First-principles data

Zn₃Mg₂S₄Te(11-20) surface (R3m, No. 160), slab thickness = 5.9 Å
functional: PBEsol
ionization potential: 5.79 eV

Al₂In₃N₃P₂(010) surface (Cm, No. 8), slab thickness = 7.2 Å
functional: r2SCAN+rVV10
ionization potential: 5.34 eV

PbHfCa₂O₆(010) surface (P2₁/c, No. 14), slab thickness = 5.8 Å
functional: r2SCAN+rVV10
ionization potential: 5.78 eV

RuFrF₆(11-20) surface (R-3m, No. 166), slab thickness = 8.1 Å
functional: r2SCAN
ionization potential: 8.26 eV